crystal; symmetry; theory; shear modulus [GPa]; Young's modulus [GPa]; experimental value
cubic perovskite SrZrO₃; -; r²SCAN; 98; 245; SrZrO3 (perovskite, Pnma): Young's modulus 170 GPa
MgHg₂Te₃; Cc; r²SCAN; 14; 37; -
Nb₂Cr₂C₃; C2/m; r²SCAN+rVV10; 155; 380; -
Sr2Ni9Ge; Cmmm; r²SCAN; 59; 152; -
LaGeSe₃; P2₁/c; r²SCAN+rVV10; 22; 57; -
Sr₁₄Sn₃As₁₂; R3; r²SCAN; 25; 62; -
BeCdSn₂As₄; I4̄2m; r²SCAN; 35; 89; -
Nb₂V₂C₃; C2/m; r²SCAN; 145; 362; -
Na₃Sr₄Al₅; P6₃/mmc; r²SCAN+rVV10; 20; 48; -
La₄NiSi₅O₁₈; Pm; r²SCAN; 28; 72; -
LiCaAsO4; Cmcm; r²SCAN; 39; 101; -
Ti3SiN2; P63/mmc; r²SCAN; 138; 342; -
rock-salt NdTe; -; r²SCAN+rVV10; 26; 68; -
CsDyZnTe₃; Cmcm; r²SCAN+rVV10; 15; 37; -
AgAu₄Sn; C2; r²SCAN; 19; 54; -
MgZr₂N₃; Pnma; r²SCAN; 168; 405; -
RbAu₃Ga₂; Pnma; r²SCAN; 22; 59; -
YPaO₄; I4₁/amd; r²SCAN; 88; 232; -
KBe₄P₃; P4/mmm; r²SCAN; 40; 97; -
LaMg₄In₂; Pnnm; r²SCAN; 30; 74; -
Hf4N; Pm-3m; r²SCAN; 86; 218; -
ilmenite NiTiO₃; R3̄; r²SCAN+U; 92; 240; -
TcIr₂; Cmcm; r²SCAN; 200; 509; -
MnFe₆Co₅; Cmmm; r²SCAN; 100; 254; -